Calculated properties

At the r²SCAN+rVV10//rev-vdW-DF2 level, the reaction Mo((CH3)3CN)2(N(CH3)2)2* → Mo((CH3)3CN)2(N(CH3)2)* + N(CH3)2* on Si-terminated Mo5Si3(110) (remark: this method puts whole depositions too far uphill) shows a reaction energy (each species adsorbed separately) of -1.34 eV.
At the r²SCAN with half a core hole level, an O atom (of a hydroxyl; neighbours Zn at 2.03 Å (which has 5 O), Zn at 2.06 Å (4 O), In at 2.33 Å (6 O); H at 0.997 Å; 1.0 Å from the defect) at interstitial H (charge +1; as a hydroxyl; nearest metals Zn at 2.4 Å, In at 2.5 Å, Zn at 2.5 Å, In at 2.6 Å and Zn at 2.7 Å) in In-Ga-Zn oxide (amorphous, 1:1:4 metal atomic ratio) (remark: such values missed their lab check; a learned potential made the glass; includes a lasting rearrangement of the glass) shows a shift of the onset of the O K-edge absorption (relative to the same atom without the defect) of 1.94 eV and a shift of the centroid of the O K-edge absorption (relative to the same atom without the defect) of 1.20 eV.
At the LAK on r²SCAN geometries level, a Ga atom (neighbours O at 1.80, 1.81, 1.83 and 1.93 Å; nearest metal Ga at 2.82 Å; 2.68 Å from the defect) at an O vacancy (charge +2; the missing O was bonded to 2 Ga; nearest metals Ga at 1.9 Å, Ga at 2.7 Å, Ga at 2.8 Å, In at 2.8 Å and Ga at 3.1 Å) in amorphous InGaO_x (In/Ga = 1/2) (remark: such values missed their lab check; a learned potential made the glass) shows a quadrupole coupling C_Q of ⁷¹Ga of 24.8 MHz and a field-gradient asymmetry η of 0.27.
At the r2SCAN level, substitutional P on the Ru site in amorphous Ru$_{50}$Zr$_{50}$ (mean over sites) (remark: this method missed its lab check; a learned potential made the glass; sites were chosen for an easy hop of the host's atom) shows an activation energy of the vacancy hop relative to Ru's own (barrier difference less binding) of -0.36 eV.
According to HSE06, Mg on Al's site next to a vacancy of Al in wurtzite AlN in P63mc (charge 0, spin 1, about Cs symmetry, nucleus: Al with 4 N at 1.87 to 1.88 Å, 3.81 Å from the atom with the most spin, mean of 2 alike) (remark: the ground state is unsure; may be spin-contaminated; the isotropic part lacks core polarization) has an isotropic ²⁷Al hyperfine coupling a of -14.2 MHz and an axial ²⁷Al hyperfine coupling b (A∥ = a + 2b) of 0.67 MHz.
According to ωB97M-V/SMD//B3LYP-D4, TS1 (Zr(OH)$_2$F-OZr(OH)$_3$ + HF, Zr–O cleavage, ZrO$_2$ cluster model, aq.) (3 further explicit waters, etchant at 1 mol/L, a path on which the metal first binds the new group; at this point: Zr-F forms) has a Zr-O Wiberg bond order (bond to the leaving group) of 0.93, an intrinsic atomic orbital charge on the central Zr of 1.80 e, an intrinsic atomic orbital charge on the leaving O of -0.81 e and a Zr-F Wiberg bond order (forming bond) of 0.06.
According to HSE06, C on Si's site next to Ga on Si's site in 4H-SiC in P63mc (4H polytype, charge 0, spin 1/2, on the hexagonal site of Si and the quasi-cubic site of Si, about Cs symmetry, nucleus: C with 4 Si at 1.89 Å, 6.3 Å from the atom with the most spin, mean of 2 alike) has an isotropic ¹³C hyperfine coupling a of 3.32 MHz, an axial ¹³C hyperfine coupling b (A∥ = a + 2b) of 3.08 MHz, a net spin on the atom (in its Voronoi cell) of 0.026 electrons, a net s spin on the atom (in its PAW sphere) of 0.001 electrons and a net p spin on the atom (in its PAW sphere) of 0.017 electrons.
According to rev-vdW-DF2, the reaction CH3N(CH2)CH2CH2N* → CH2N(CH2)CH2CH2N* + H* on Al-terminated Ni2Al3(10-11) (remark: this method missed its lab check) has an activation barrier from the adsorbed reactant of 1.66 eV.
At the r²SCAN ΔSCF on HSE06 geometries level, an O atom (bonded to 1 H at 0.97 Å, 2 In at 2.30 to 2.32 Å and 1 Hf at 2.50 Å; bonded to the added H; 0.3 Å into the amorphous HfO2 from the interface) at interstitial H (charge +1; at the interface) in a stack of In-terminated InP(001)/HfO$_2$ heterostructure (remark: atoms' shifts narrowly missed their lab check; one small model of the interface) shows a core-level O 1s binding-energy shift (relative to the mean line inside the amorphous HfO2 without the defect) of 1.66 eV.
At the harmonic transition-state theory on rev-vdW-DF2 level, SiH$_3$N(C(CH$_3$)(NCH(CH$_3$)$_2$))(CH(CH$_3$)$_2$)(a) → iPr-amd(a) + SiH$_3$(a) over NiSi(010) (Ni/Si-terminated, axes b < a < c) (iPr-amd: N,N'-diisopropylacetamidinate) (remark: this method missed its lab check on barriers; the surface itself rearranges; the barrier may be too low, as DFT didn't follow the whole path) shows a log10 of the reaction probability per collision from the gas (300 °C) of 0.0.
According to RPBE ΔSCF on r²SCAN+rVV10 geometries, a Cl atom (bonded to Mo; one of 3 alike) of intact adsorbed MoOCl4 on p(2×1)-O/Mo(110) (0.5 ML, threefold hollow) (coverage 0.89 per nm²) (remark: not checked against measurements; partly dissociated, with a bond stretched by over 18%; at best metastable, as a reacted form is lower) has a core-level Cl 2p3/2 binding-energy shift (relative to Cl bonded to Mo in gaseous MoOCl4, after adding the adsorbate-free surface's work function) of -3.06 eV.
According to B3LYP-D4/C-PCM, the first intermediate of Si-N bond cleavage in the SiBN cluster model SiF$_3$-NHBH$_2$ by HF in the presence of H$_3$O⁺ in aqueous solution (3 further explicit waters, etchant at 1 mol/L, its parts already together, associative path; at this point: adduct) has a Si-N distance (bond to the leaving group) of 1.739 Å.
At the HSE06 ΔSCF on r²SCAN geometries level, the (Ge$_\text{Y}$ + V$_\text{O}$) complex in C-type yttrium oxide (charge +3, on the Y site with 6 O at 2.25 to 2.33 Å, atom: Ge with 4 O at 1.79 to 1.84 Å, part of the defect) (remark: such values missed their lab check) shows a core-level Ge 2p binding-energy shift (relative to Ge on Y's site at charge +1) of 0.52 eV.
At the harmonic transition-state theory on optB88-vdW//rev-vdW-DF2 level, the reaction HCOOH* → HCOO* + H* on Rh(111) precovered with 1.9 (MeCp) per nm² (1.57 nm² cell) (remark: the same calculation in rev-vdW-DF2 missed its lab check on clean surfaces' barriers) shows a log10 of the forward rate constant in s⁻¹ (200 °C) of 12.5, a log10 of the forward rate constant in s⁻¹ (300 °C) of 12.6, a log10 of the forward rate constant in s⁻¹ (400 °C) of 12.7 and a log10 of the backward rate constant in s⁻¹ (300 °C, per site at unit coverages) of 5.4.
At the r²SCAN on r²SCAN+rVV10 geometries level, a C atom (bonded to 2 C and N) of intact adsorbed aniline on hydroxylated α-Al2O3(0001), with 5.1 terminal OH and 5.1 bridging OH per nm² (coverage 0.73 per nm²) (remark: at best metastable, as a reacted form is lower; a bond of the surface opens) shows a Bader charge of C (ground state) of 0.14 e, a Bader charge of C (with the core hole, counting its charge) of -0.90 e and an adsorbate's gain of Bader electrons with the core hole (which overstates the charge transfer) of 0.11.
At the RPBE//rev-vdW-DF2 level, Mo(NH$_2$)(PF$_3$)$_4$_ads → Mo(PF$_3$)$_4$_ads + NH$_2$_ads on Mo$_2$N(001) (β phase, Mo/N surface termination) (remark: only an estimate, as no saddle converged) shows an activation barrier from the adsorbed reactant of 1.25 eV.